Calculated properties

| crystal | space group | system | method | total spin population on the Hg atoms [electrons] | total spin population on the O atoms [electrons] | total spin population on the Sn atoms [electrons] |
|---|---|---|---|---|---|---|
| rutile O2Sn | P4_2/mnm, no. 136 | Hg at the Sn position (HgSn), q = +1, S = 1/2, ~C_2h | PBEsol on HSE06 geometries | 0.17 | 0.83 | 0.00 |